First-principles data

## tetragonal Pt2Si
DFT (r2SCAN) results
volumetric mass density: 14.94 g/cm^3
formation energy ΔE_cp relative to the most competing phases: -75 meV atom⁻¹
N(E_F): 0.24 per eV per atom
expt.: density = 16.268 g/cm³ (X-ray)

## HfSi2O6 [P42/mnm], temperature: 300, grain: 20
Boltzmann equation in r2SCAN results
directionally averaged lattice thermal conductivity κ_L at 300 K from the r2SCAN phonon BTE: 8.22 W/m·K
minimum principal component of κ_ph(300 K) from the BTE at the r²SCAN level: 7.98 W/m·K
ratio of κ_L in the most conductive direction to that in the least conductive at 300 K (Boltzmann transport, r²SCAN): 1.09
mean relative spectral width of the phonon modes at 300 K from Boltzmann transport theory at the r²SCAN level: 2.41 %
relative coherence contribution to the lattice thermal conductivity at 300 K (BTE, r2SCAN): 10.04 %
r2SCAN orientationally averaged lattice thermal conductivity κ_lat for 20 nm grains at 300 K: 4.56 W/m·K